DFT results

Task: estimate the PBE+D3 result for a free-standing 2D crystal of SnCuO2 (P4mm, tetragonal) (2L) (remark: doubtful).
Answer: electronic DOS in a window of about ±0.2 eV centered on the Fermi energy 0.279 states/eV per atom

Task: estimate the MACE-MPA-0 (machine-learned potential) result for Li8SeS3 (Pm-3m).
Answer: V/N 16.3 Å³ per atom